Relaxed structures from a DFT study of an adlayer of cod on Rh(100)

They can include metastable forms and reference structures, such as a clean host or a free molecule. Learned potentials proposed many of the starting structures, and made any amorphous part.

A slab (C16H24Rh125), relaxed in rev-vdW-DF2 with the first 75 atoms held:
165
Lattice="13.4753 0 0 0 13.4753 0 0 0 27.5" pbc="T T F"
Rh 0 0 6
Rh 2.695 0 6
Rh 5.39 0 6
Rh 8.085 0 6
Rh 10.78 0 6
Rh 0 2.695 6
Rh 2.695 2.695 6
Rh 5.39 2.695 6
Rh 8.085 2.695 6
Rh 10.78 2.695 6
Rh 0 5.39 6
Rh 2.695 5.39 6
Rh 5.39 5.39 6
Rh 8.085 5.39 6
Rh 10.78 5.39 6
Rh 0 8.085 6
Rh 2.695 8.085 6
Rh 5.39 8.085 6
Rh 8.085 8.085 6
Rh 10.78 8.085 6
Rh 0 10.78 6
Rh 2.695 10.78 6
Rh 5.39 10.78 6
Rh 8.085 10.78 6
Rh 10.78 10.78 6
Rh 1.348 1.348 7.906
Rh 4.043 1.348 7.906
Rh 6.738 1.348 7.906
Rh 9.433 1.348 7.906
Rh 12.128 1.348 7.906
Rh 1.348 4.043 7.906
Rh 4.043 4.043 7.906
Rh 6.738 4.043 7.906
Rh 9.433 4.043 7.906
Rh 12.128 4.043 7.906
Rh 1.348 6.738 7.906
Rh 4.043 6.738 7.906
Rh 6.738 6.738 7.906
Rh 9.433 6.738 7.906
Rh 12.128 6.738 7.906
Rh 1.348 9.433 7.906
Rh 4.043 9.433 7.906
Rh 6.738 9.433 7.906
Rh 9.433 9.433 7.906
Rh 12.128 9.433 7.906
Rh 1.348 12.128 7.906
Rh 4.043 12.128 7.906
Rh 6.738 12.128 7.906
Rh 9.433 12.128 7.906
Rh 12.128 12.128 7.906
Rh 0 0 9.811
Rh 2.695 0 9.811
Rh 5.39 0 9.811
Rh 8.085 0 9.811
Rh 10.78 0 9.811
Rh 0 2.695 9.811
Rh 2.695 2.695 9.811
Rh 5.39 2.695 9.811
Rh 8.085 2.695 9.811
Rh 10.78 2.695 9.811
Rh 0 5.39 9.811
Rh 2.695 5.39 9.811
Rh 5.39 5.39 9.811
Rh 8.085 5.39 9.811
Rh 10.78 5.39 9.811
Rh 0 8.085 9.811
Rh 2.695 8.085 9.811
Rh 5.39 8.085 9.811
Rh 8.085 8.085 9.811
Rh 10.78 8.085 9.811
Rh 0 10.78 9.811
Rh 2.695 10.78 9.811
Rh 5.39 10.78 9.811
Rh 8.085 10.78 9.811
Rh 10.78 10.78 9.811
Rh 1.35 1.347 11.719
Rh 4.047 1.338 11.741
Rh 6.735 1.324 11.738
Rh 12.123 1.349 11.719
Rh 9.413 1.351 11.738
Rh 4.036 4.039 11.728
Rh 6.745 4.038 11.727
Rh 9.429 4.033 11.74
Rh 12.119 4.048 11.737
Rh 1.327 4.054 11.742
Rh 1.33 6.728 11.749
Rh 4.026 6.749 11.731
Rh 6.739 6.742 11.716
Rh 9.45 6.727 11.731
Rh 1.348 9.426 11.734
Rh 4.041 9.44 11.72
Rh 6.737 9.438 11.714
Rh 9.443 9.428 11.715
Rh 12.144 9.422 11.746
Rh 1.349 12.13 11.724
Rh 4.057 12.148 11.741
Rh 6.733 12.133 11.744
Rh 9.427 12.132 11.72
Rh 12.127 12.124 11.719
Rh 12.141 6.751 11.751
Rh 13.465 2.673 13.544
Rh 2.711 5.36 13.545
Rh 5.393 5.416 13.54
Rh 8.085 5.407 13.538
Rh 5.401 8.092 13.548
Rh 8.075 8.086 13.548
Rh 0 10.801 13.544
Rh 2.7 10.803 13.54
Rh 5.39 10.768 13.539
Rh 8.097 10.755 13.535
Rh 10.775 10.795 13.549
Rh 10.796 13.471 13.546
Rh 2.675 0.006 13.553
Rh 13.471 0.002 13.553
Rh 2.675 2.689 13.552
Rh 5.394 2.706 13.552
Rh 10.774 2.666 13.552
Rh 10.738 5.378 13.59
Rh 2.742 8.099 13.585
Rh 10.756 8.119 13.551
Rh 8.112 13.457 13.566
Rh 8.042 2.685 13.656
Rh 0.001 5.381 13.705
Rh -0.001 8.094 13.707
Rh 5.372 0.024 13.779
H 5.637 4.252 15.528
H 11.277 4.812 15.501
C 12.104 5.58 15.55
H 2.633 6.143 15.533
H 10.837 7.33 15.537
H 2.196 8.66 15.501
C 5.718 3.136 15.572
C 1.369 7.894 15.551
H 8.288 13.377 15.56
C 7.122 2.737 15.672
H 6.265 11.905 15.672
C 6.153 13.001 15.738
H 3.624 2.875 15.802
H 7.767 3.632 15.801
H 13.324 3.849 15.81
C 13.371 4.952 15.78
C 0.102 8.522 15.783
H 0.149 9.625 15.813
H 4.075 12.655 15.926
C 4.821 13.46 15.909
C 1.878 6.626 16.214
C 11.595 6.848 16.214
C 7.423 0.151 16.257
C 4.543 2.612 16.378
C 7.545 1.634 16.631
C 0.95 5.513 16.715
C 12.522 7.962 16.716
C 4.426 1.144 16.809
H 8.613 1.791 16.855
H 1.615 4.678 16.993
H 11.856 8.796 16.991
H 3.368 0.995 17.079
H 10.97 6.519 17.07
H 2.504 6.955 17.069
H 7.721 13.038 17.15
H 4.47 3.23 17.299
H 7.011 1.803 17.586
H 4.991 1.006 17.749
H 0.457 5.822 17.653
H 13.014 7.653 17.654

A slab (C16H24Rh125), relaxed in rev-vdW-DF2 with the first 75 atoms held:
165
Lattice="13.4753 0 0 0 13.4753 0 0 0 27.5" pbc="T T F"
Rh 0 0 6
Rh 2.695 0 6
Rh 5.39 0 6
Rh 8.085 0 6
Rh 10.78 0 6
Rh 0 2.695 6
Rh 2.695 2.695 6
Rh 5.39 2.695 6
Rh 8.085 2.695 6
Rh 10.78 2.695 6
Rh 0 5.39 6
Rh 2.695 5.39 6
Rh 5.39 5.39 6
Rh 8.085 5.39 6
Rh 10.78 5.39 6
Rh 0 8.085 6
Rh 2.695 8.085 6
Rh 5.39 8.085 6
Rh 8.085 8.085 6
Rh 10.78 8.085 6
Rh 0 10.78 6
Rh 2.695 10.78 6
Rh 5.39 10.78 6
Rh 8.085 10.78 6
Rh 10.78 10.78 6
Rh 1.348 1.348 7.906
Rh 4.043 1.348 7.906
Rh 6.738 1.348 7.906
Rh 9.433 1.348 7.906
Rh 12.128 1.348 7.906
Rh 1.348 4.043 7.906
Rh 4.043 4.043 7.906
Rh 6.738 4.043 7.906
Rh 9.433 4.043 7.906
Rh 12.128 4.043 7.906
Rh 1.348 6.738 7.906
Rh 4.043 6.738 7.906
Rh 6.738 6.738 7.906
Rh 9.433 6.738 7.906
Rh 12.128 6.738 7.906
Rh 1.348 9.433 7.906
Rh 4.043 9.433 7.906
Rh 6.738 9.433 7.906
Rh 9.433 9.433 7.906
Rh 12.128 9.433 7.906
Rh 1.348 12.128 7.906
Rh 4.043 12.128 7.906
Rh 6.738 12.128 7.906
Rh 9.433 12.128 7.906
Rh 12.128 12.128 7.906
Rh 0 0 9.811
Rh 2.695 0 9.811
Rh 5.39 0 9.811
Rh 8.085 0 9.811
Rh 10.78 0 9.811
Rh 0 2.695 9.811
Rh 2.695 2.695 9.811
Rh 5.39 2.695 9.811
Rh 8.085 2.695 9.811
Rh 10.78 2.695 9.811
Rh 0 5.39 9.811
Rh 2.695 5.39 9.811
Rh 5.39 5.39 9.811
Rh 8.085 5.39 9.811
Rh 10.78 5.39 9.811
Rh 0 8.085 9.811
Rh 2.695 8.085 9.811
Rh 5.39 8.085 9.811
Rh 8.085 8.085 9.811
Rh 10.78 8.085 9.811
Rh 0 10.78 9.811
Rh 2.695 10.78 9.811
Rh 5.39 10.78 9.811
Rh 8.085 10.78 9.811
Rh 10.78 10.78 9.811
Rh 6.744 1.345 11.737
Rh 9.431 1.337 11.735
Rh 12.125 1.343 11.727
Rh 1.35 1.351 11.721
Rh 4.047 1.351 11.722
Rh 1.354 4.039 11.738
Rh 6.728 4.038 11.741
Rh 9.431 4.036 11.72
Rh 12.132 4.04 11.718
Rh 1.34 6.739 11.726
Rh 4.042 6.736 11.724
Rh 6.744 6.73 11.731
Rh 9.444 6.745 11.723
Rh 12.123 6.742 11.719
Rh 1.351 9.436 11.74
Rh 6.734 9.438 11.748
Rh 9.426 9.436 11.739
Rh 12.117 9.444 11.738
Rh 1.345 12.129 11.721
Rh 4.04 12.125 11.718
Rh 6.739 12.133 11.731
Rh 9.452 12.108 11.745
Rh 12.122 12.127 11.739
Rh 4.047 4.044 11.756
Rh 4.035 9.427 11.754
Rh 0.021 0.01 13.548
Rh 10.781 2.713 13.547
Rh 8.105 5.373 13.545
Rh 13.45 5.38 13.541
Rh 8.083 8.062 13.539
Rh 13.468 8.092 13.533
Rh 0.014 10.791 13.546
Rh 5.378 0.008 13.55
Rh 10.81 0.024 13.565
Rh 0.001 2.691 13.554
Rh 2.697 2.671 13.559
Rh 5.395 2.675 13.564
Rh 8.09 2.695 13.557
Rh 2.683 5.417 13.575
Rh 5.387 5.403 13.632
Rh 10.777 5.385 13.551
Rh 2.686 8.066 13.629
Rh 5.385 8.053 13.584
Rh 10.789 8.053 13.571
Rh 2.692 10.799 13.563
Rh 5.366 10.8 13.55
Rh 8.059 10.793 13.612
Rh 8.121 13.44 13.626
Rh 2.699 13.47 13.556
Rh 10.759 10.801 13.729
H 10.304 0.261 15.465
H 1.318 5.577 15.592
C 2.371 5.946 15.6
C 5.579 7.499 15.624
H 6.629 7.866 15.633
H 8.867 8.47 15.609
H 11.36 8.799 15.558
C 10.645 9.656 15.623
C 8.393 12.677 15.647
H 6.593 5.642 15.715
C 5.555 6.035 15.684
C 2.401 7.411 15.662
H 1.363 7.808 15.671
C 7.832 11.322 15.668
H 6.728 11.398 15.697
C 11.297 10.914 15.795
H 12.401 10.854 15.789
H 7.635 13.447 15.905
H 3.108 4.013 16.064
H 4.819 9.429 16.076
C 9.757 13.053 16.199
C 9.352 9.23 16.275
C 3.205 5.034 16.477
C 4.73 8.408 16.492
C 4.702 5.321 16.722
C 3.234 8.111 16.724
C 8.293 10.261 16.67
C 10.799 12.036 16.695
H 5.177 4.348 16.926
H 2.752 9.078 16.94
H 7.398 9.681 16.949
H 9.59 0.299 17.023
H 11.682 12.643 16.955
H 9.622 8.65 17.182
H 2.708 4.985 17.469
H 5.215 8.459 17.491
H 3.13 7.512 17.649
H 8.602 10.776 17.596
H 10.457 11.59 17.645
H 4.801 5.904 17.657

A slab (C16H24Rh125), relaxed in rev-vdW-DF2 with the first 75 atoms held:
165
Lattice="13.4753 0 0 0 13.4753 0 0 0 27.5" pbc="T T F"
Rh 0 0 6
Rh 2.695 0 6
Rh 5.39 0 6
Rh 8.085 0 6
Rh 10.78 0 6
Rh 0 2.695 6
Rh 2.695 2.695 6
Rh 5.39 2.695 6
Rh 8.085 2.695 6
Rh 10.78 2.695 6
Rh 0 5.39 6
Rh 2.695 5.39 6
Rh 5.39 5.39 6
Rh 8.085 5.39 6
Rh 10.78 5.39 6
Rh 0 8.085 6
Rh 2.695 8.085 6
Rh 5.39 8.085 6
Rh 8.085 8.085 6
Rh 10.78 8.085 6
Rh 0 10.78 6
Rh 2.695 10.78 6
Rh 5.39 10.78 6
Rh 8.085 10.78 6
Rh 10.78 10.78 6
Rh 1.348 1.348 7.906
Rh 4.043 1.348 7.906
Rh 6.738 1.348 7.906
Rh 9.433 1.348 7.906
Rh 12.128 1.348 7.906
Rh 1.348 4.043 7.906
Rh 4.043 4.043 7.906
Rh 6.738 4.043 7.906
Rh 9.433 4.043 7.906
Rh 12.128 4.043 7.906
Rh 1.348 6.738 7.906
Rh 4.043 6.738 7.906
Rh 6.738 6.738 7.906
Rh 9.433 6.738 7.906
Rh 12.128 6.738 7.906
Rh 1.348 9.433 7.906
Rh 4.043 9.433 7.906
Rh 6.738 9.433 7.906
Rh 9.433 9.433 7.906
Rh 12.128 9.433 7.906
Rh 1.348 12.128 7.906
Rh 4.043 12.128 7.906
Rh 6.738 12.128 7.906
Rh 9.433 12.128 7.906
Rh 12.128 12.128 7.906
Rh 0 0 9.811
Rh 2.695 0 9.811
Rh 5.39 0 9.811
Rh 8.085 0 9.811
Rh 10.78 0 9.811
Rh 0 2.695 9.811
Rh 2.695 2.695 9.811
Rh 5.39 2.695 9.811
Rh 8.085 2.695 9.811
Rh 10.78 2.695 9.811
Rh 0 5.39 9.811
Rh 2.695 5.39 9.811
Rh 5.39 5.39 9.811
Rh 8.085 5.39 9.811
Rh 10.78 5.39 9.811
Rh 0 8.085 9.811
Rh 2.695 8.085 9.811
Rh 5.39 8.085 9.811
Rh 8.085 8.085 9.811
Rh 10.78 8.085 9.811
Rh 0 10.78 9.811
Rh 2.695 10.78 9.811
Rh 5.39 10.78 9.811
Rh 8.085 10.78 9.811
Rh 10.78 10.78 9.811
Rh 1.351 1.348 11.718
Rh 6.737 1.346 11.726
Rh 9.426 1.349 11.749
Rh 12.128 1.349 11.718
Rh 4.038 4.039 11.735
Rh 6.743 4.046 11.729
Rh 9.434 4.033 11.741
Rh 1.332 4.054 11.744
Rh 12.125 4.051 11.736
Rh 4.024 6.748 11.73
Rh 6.739 6.742 11.715
Rh 9.452 6.728 11.729
Rh 1.348 9.425 11.736
Rh 4.037 9.435 11.72
Rh 6.736 9.432 11.715
Rh 9.44 9.43 11.719
Rh 12.144 9.421 11.745
Rh 1.347 12.127 11.721
Rh 4.047 12.137 11.737
Rh 6.735 12.121 11.733
Rh 9.432 12.134 11.734
Rh 12.127 12.126 11.719
Rh 4.048 1.342 11.752
Rh 1.332 6.727 11.751
Rh 12.143 6.752 11.752
Rh 13.474 2.675 13.545
Rh 5.391 5.414 13.537
Rh 8.085 5.412 13.538
Rh 5.399 8.086 13.548
Rh -0.001 10.8 13.543
Rh 2.697 10.806 13.544
Rh 5.382 10.758 13.544
Rh 8.095 10.754 13.54
Rh 10.78 10.795 13.55
Rh 0.002 0.001 13.556
Rh 2.674 0.002 13.559
Rh 2.679 2.681 13.553
Rh 5.416 2.703 13.58
Rh 8.066 2.698 13.633
Rh 10.792 2.669 13.551
Rh 2.713 5.356 13.552
Rh 10.741 5.379 13.589
Rh 2.74 8.096 13.586
Rh 8.076 8.083 13.551
Rh 10.756 8.119 13.552
Rh 5.407 13.472 13.631
Rh 8.059 13.469 13.581
Rh 10.804 13.473 13.555
Rh 0.003 5.383 13.707
Rh -0.001 8.093 13.709
H 11.284 4.807 15.503
H 2.636 6.156 15.535
H 10.835 7.324 15.538
H 2.189 8.671 15.506
C 5.96 2.948 15.615
H 5.592 4.001 15.615
C 12.108 5.578 15.554
C 1.366 7.903 15.556
H 7.881 12.156 15.611
C 7.512 13.208 15.612
C 7.425 2.917 15.677
H 7.82 3.955 15.699
H 5.65 12.202 15.691
C 6.048 13.239 15.673
H 13.335 3.852 15.812
C 13.377 4.955 15.784
C 0.096 8.525 15.785
H 0.138 9.628 15.813
H 9.444 0.48 16.068
H 4.028 2.197 16.065
C 1.879 6.635 16.217
C 11.594 6.845 16.216
C 8.424 0.573 16.483
C 5.048 2.105 16.483
C 5.342 0.609 16.722
C 8.13 2.069 16.725
C 0.955 5.519 16.718
C 12.517 7.962 16.717
H 4.373 0.13 16.934
H 9.101 2.546 16.936
H 1.623 4.686 16.994
H 11.848 8.794 16.992
H 10.969 6.514 17.071
H 2.506 6.965 17.071
H 8.475 0.079 17.477
H 4.995 2.596 17.479
H 5.934 0.509 17.652
H 7.539 2.169 17.656
H 0.462 5.827 17.656
H 13.01 7.655 17.656

A slab (C24H36Rh125), relaxed in rev-vdW-DF2 with the first 75 atoms held:
185
Lattice="13.4753 0 0 0 13.4753 0 0 0 27.5" pbc="T T F"
Rh 0 0 6
Rh 2.695 0 6
Rh 5.39 0 6
Rh 8.085 0 6
Rh 10.78 0 6
Rh 0 2.695 6
Rh 2.695 2.695 6
Rh 5.39 2.695 6
Rh 8.085 2.695 6
Rh 10.78 2.695 6
Rh 0 5.39 6
Rh 2.695 5.39 6
Rh 5.39 5.39 6
Rh 8.085 5.39 6
Rh 10.78 5.39 6
Rh 0 8.085 6
Rh 2.695 8.085 6
Rh 5.39 8.085 6
Rh 8.085 8.085 6
Rh 10.78 8.085 6
Rh 0 10.78 6
Rh 2.695 10.78 6
Rh 5.39 10.78 6
Rh 8.085 10.78 6
Rh 10.78 10.78 6
Rh 1.348 1.348 7.906
Rh 4.043 1.348 7.906
Rh 6.738 1.348 7.906
Rh 9.433 1.348 7.906
Rh 12.128 1.348 7.906
Rh 1.348 4.043 7.906
Rh 4.043 4.043 7.906
Rh 6.738 4.043 7.906
Rh 9.433 4.043 7.906
Rh 12.128 4.043 7.906
Rh 1.348 6.738 7.906
Rh 4.043 6.738 7.906
Rh 6.738 6.738 7.906
Rh 9.433 6.738 7.906
Rh 12.128 6.738 7.906
Rh 1.348 9.433 7.906
Rh 4.043 9.433 7.906
Rh 6.738 9.433 7.906
Rh 9.433 9.433 7.906
Rh 12.128 9.433 7.906
Rh 1.348 12.128 7.906
Rh 4.043 12.128 7.906
Rh 6.738 12.128 7.906
Rh 9.433 12.128 7.906
Rh 12.128 12.128 7.906
Rh 0 0 9.811
Rh 2.695 0 9.811
Rh 5.39 0 9.811
Rh 8.085 0 9.811
Rh 10.78 0 9.811
Rh 0 2.695 9.811
Rh 2.695 2.695 9.811
Rh 5.39 2.695 9.811
Rh 8.085 2.695 9.811
Rh 10.78 2.695 9.811
Rh 0 5.39 9.811
Rh 2.695 5.39 9.811
Rh 5.39 5.39 9.811
Rh 8.085 5.39 9.811
Rh 10.78 5.39 9.811
Rh 0 8.085 9.811
Rh 2.695 8.085 9.811
Rh 5.39 8.085 9.811
Rh 8.085 8.085 9.811
Rh 10.78 8.085 9.811
Rh 0 10.78 9.811
Rh 2.695 10.78 9.811
Rh 5.39 10.78 9.811
Rh 8.085 10.78 9.811
Rh 10.78 10.78 9.811
Rh 4.029 1.346 11.723
Rh 9.43 1.345 11.729
Rh 1.343 4.044 11.719
Rh 4.05 4.038 11.729
Rh 6.746 4.04 11.722
Rh 9.415 4.026 11.746
Rh 12.124 4.04 11.726
Rh 1.353 6.733 11.743
Rh 4.041 6.738 11.74
Rh 9.431 6.744 11.722
Rh 12.14 6.74 11.717
Rh 1.343 9.431 11.717
Rh 4.035 9.427 11.729
Rh 6.739 9.428 11.723
Rh 9.435 9.439 11.732
Rh 12.132 9.439 11.712
Rh 1.341 12.132 11.716
Rh 4.045 12.126 11.723
Rh 9.421 12.116 11.747
Rh 12.123 12.137 11.72
Rh 1.331 1.352 11.752
Rh 6.765 1.37 11.767
Rh 12.117 1.367 11.756
Rh 6.753 6.727 11.753
Rh 6.749 12.118 11.754
Rh 5.365 2.711 13.534
Rh 5.395 5.399 13.536
Rh 10.802 5.44 13.504
Rh 2.671 8.088 13.544
Rh 10.803 8.091 13.535
Rh 2.669 10.79 13.541
Rh 10.797 10.778 13.544
Rh 5.353 13.45 13.52
Rh 8.1 0.018 13.591
Rh 0.014 2.713 13.64
Rh 2.691 2.724 13.581
Rh 10.793 2.671 13.588
Rh 0.011 5.369 13.585
Rh 2.704 5.372 13.625
Rh 8.069 5.41 13.598
Rh 5.38 8.094 13.618
Rh 8.084 8.111 13.588
Rh 13.472 8.105 13.554
Rh 5.377 10.737 13.588
Rh 13.469 10.784 13.556
Rh 10.789 13.45 13.553
Rh -0.001 13.456 13.562
Rh 2.685 13.462 13.55
Rh 8.07 10.744 13.653
Rh 8.011 2.665 13.928
H 10.459 3.646 15.193
H 5.901 1.379 15.257
H 8.856 5.13 15.312
C 9.489 3.084 15.471
C 8.418 4.075 15.485
C 7.826 0.588 15.623
C 6.919 1.75 15.571
H 4.107 2.962 15.559
C 3.048 3.309 15.59
C 13.322 4.824 15.632
H 12.266 5.179 15.639
C 8.262 8.641 15.636
C 5.063 8.668 15.649
C 5.024 10.137 15.598
H 3.968 10.495 15.583
H 12.358 2.941 15.735
C 13.379 3.36 15.697
C 3.011 4.777 15.659
H 4.049 5.178 15.671
H 4.025 8.267 15.667
H 9.317 8.287 15.658
C 8.202 10.103 15.714
H 9.227 10.528 15.763
H 7.31 13.108 15.817
H 9.887 0.054 15.911
H 2.377 1.368 16.119
H 7.551 6.715 16.117
H 0.576 6.768 16.075
H 6.537 4.75 16.204
H 5.707 12.054 16.174
C 9.123 0.686 16.413
C 2.258 2.397 16.504
C 0.68 5.751 16.495
C 7.417 7.732 16.51
C 5.825 11.017 16.535
C 9.701 2.099 16.609
C 7.342 4.079 16.55
C 0.758 2.659 16.744
C 2.178 5.468 16.728
C 5.901 7.966 16.707
H 10.785 1.995 16.776
C 6.773 2.676 16.787
C 7.318 10.723 16.79
H 0.294 1.68 16.945
H 2.651 6.441 16.945
H 5.452 6.972 16.878
H 5.703 2.758 17.041
H 7.783 11.67 17.107
H 8.982 0.224 17.41
H 2.763 2.394 17.495
H 9.298 2.544 17.535
H 7.734 4.515 17.491
H 0.191 5.801 17.492
H 7.885 7.719 17.518
H 5.313 11.004 17.522
H 7.251 2.199 17.657
H 0.644 3.243 17.678
H 2.289 4.87 17.653
H 5.745 8.522 17.652
H 7.397 10.062 17.673

A slab (C24H36Rh125), relaxed in rev-vdW-DF2 with the first 75 atoms held:
185
Lattice="13.4753 0 0 0 13.4753 0 0 0 27.5" pbc="T T F"
Rh 0 0 6
Rh 2.695 0 6
Rh 5.39 0 6
Rh 8.085 0 6
Rh 10.78 0 6
Rh 0 2.695 6
Rh 2.695 2.695 6
Rh 5.39 2.695 6
Rh 8.085 2.695 6
Rh 10.78 2.695 6
Rh 0 5.39 6
Rh 2.695 5.39 6
Rh 5.39 5.39 6
Rh 8.085 5.39 6
Rh 10.78 5.39 6
Rh 0 8.085 6
Rh 2.695 8.085 6
Rh 5.39 8.085 6
Rh 8.085 8.085 6
Rh 10.78 8.085 6
Rh 0 10.78 6
Rh 2.695 10.78 6
Rh 5.39 10.78 6
Rh 8.085 10.78 6
Rh 10.78 10.78 6
Rh 1.348 1.348 7.906
Rh 4.043 1.348 7.906
Rh 6.738 1.348 7.906
Rh 9.433 1.348 7.906
Rh 12.128 1.348 7.906
Rh 1.348 4.043 7.906
Rh 4.043 4.043 7.906
Rh 6.738 4.043 7.906
Rh 9.433 4.043 7.906
Rh 12.128 4.043 7.906
Rh 1.348 6.738 7.906
Rh 4.043 6.738 7.906
Rh 6.738 6.738 7.906
Rh 9.433 6.738 7.906
Rh 12.128 6.738 7.906
Rh 1.348 9.433 7.906
Rh 4.043 9.433 7.906
Rh 6.738 9.433 7.906
Rh 9.433 9.433 7.906
Rh 12.128 9.433 7.906
Rh 1.348 12.128 7.906
Rh 4.043 12.128 7.906
Rh 6.738 12.128 7.906
Rh 9.433 12.128 7.906
Rh 12.128 12.128 7.906
Rh 0 0 9.811
Rh 2.695 0 9.811
Rh 5.39 0 9.811
Rh 8.085 0 9.811
Rh 10.78 0 9.811
Rh 0 2.695 9.811
Rh 2.695 2.695 9.811
Rh 5.39 2.695 9.811
Rh 8.085 2.695 9.811
Rh 10.78 2.695 9.811
Rh 0 5.39 9.811
Rh 2.695 5.39 9.811
Rh 5.39 5.39 9.811
Rh 8.085 5.39 9.811
Rh 10.78 5.39 9.811
Rh 0 8.085 9.811
Rh 2.695 8.085 9.811
Rh 5.39 8.085 9.811
Rh 8.085 8.085 9.811
Rh 10.78 8.085 9.811
Rh 0 10.78 9.811
Rh 2.695 10.78 9.811
Rh 5.39 10.78 9.811
Rh 8.085 10.78 9.811
Rh 10.78 10.78 9.811
Rh 4.048 1.336 11.727
Rh 6.749 1.334 11.737
Rh 9.433 1.34 11.727
Rh 1.353 1.357 11.729
Rh 12.132 1.355 11.735
Rh 4.043 4.045 11.711
Rh 6.737 4.038 11.712
Rh 1.34 4.051 11.728
Rh 9.438 4.055 11.735
Rh 12.116 4.066 11.747
Rh 1.334 6.719 11.735
Rh 4.039 6.737 11.709
Rh 6.739 6.734 11.714
Rh 9.44 6.734 11.73
Rh 12.139 6.717 11.746
Rh 1.345 9.425 11.726
Rh 4.046 9.438 11.727
Rh 6.733 9.442 11.727
Rh 9.416 9.442 11.736
Rh 12.118 9.424 11.74
Rh 1.351 12.129 11.723
Rh 6.752 12.14 11.746
Rh 9.416 12.114 11.739
Rh 4.056 12.121 11.758
Rh 12.12 12.133 11.754
Rh 0.009 2.689 13.537
Rh 2.726 2.709 13.53
Rh 5.392 2.709 13.546
Rh 8.076 2.707 13.535
Rh 10.756 2.693 13.531
Rh 2.71 5.389 13.538
Rh 5.387 5.386 13.548
Rh 8.059 5.387 13.537
Rh 0.019 8.086 13.526
Rh 2.711 8.067 13.536
Rh 5.381 8.059 13.538
Rh 8.059 8.072 13.527
Rh 10.785 10.758 13.544
Rh 0.039 0.001 13.59
Rh 5.387 0.033 13.552
Rh 10.768 8.107 13.561
Rh 0.013 10.79 13.632
Rh 2.661 10.773 13.586
Rh 5.366 10.769 13.582
Rh 2.688 13.467 13.629
Rh 10.809 13.472 13.578
Rh 8.078 0.006 13.713
Rh 10.773 5.376 13.728
Rh 8.1 10.769 13.718
Rh 13.471 5.414 13.754
H 10.271 0.562 15.479
H 9.899 7.386 15.499
H 5.913 10.212 15.486
C 6.749 10.97 15.546
C 9.432 13.283 15.546
C 0.66 0.251 15.614
H 0.314 1.305 15.613
H 11.793 2.783 15.551
H 0.766 3.496 15.588
C 10.744 6.662 15.598
H 12.289 8.128 15.581
H 2.417 9.433 15.602
C 2.076 10.496 15.607
H 10.714 11.563 15.608
H 5.472 12.696 15.59
C 2.124 0.196 15.679
H 2.551 1.221 15.719
C 13.398 4.214 15.656
H 0.201 9.535 15.72
C 0.613 10.561 15.674
C 8.183 0.463 15.781
H 8.236 1.566 15.808
H 9.187 5.218 15.802
C 10.285 5.325 15.804
H 7.938 9.216 15.825
C 7.999 10.317 15.787
C 0.374 5.553 15.856
H 1.47 5.657 15.886
H 3.996 11.105 16.193
C 6.252 12.228 16.244
H 12.217 13.124 16.218
C 12.177 3.553 16.27
C 11.928 7.329 16.271
C 9.928 12.031 16.255
C 2.97 11.285 16.538
C 13.246 12.937 16.552
C 9.026 10.889 16.737
C 13.436 11.418 16.748
C 2.773 12.803 16.746
C 7.152 13.37 16.728
C 10.959 4.348 16.75
C 13.158 6.556 16.762
H 6.465 0.712 17.003
H 10.203 3.594 17.028
H 0.43 7.324 17.023
H 9.713 10.073 17.018
H 12.442 10.99 16.958
H 3.764 13.232 16.966
H 12.546 2.951 17.127
H 11.521 7.893 17.137
H 5.681 11.877 17.128
H 10.49 12.389 17.142
H 2.913 10.802 17.538
H 13.319 13.415 17.554
H 11.201 4.883 17.685
H 12.921 6.043 17.712
H 8.511 11.177 17.671
H 0.547 11.254 17.673
H 2.182 12.957 17.67
H 7.664 13.082 17.664
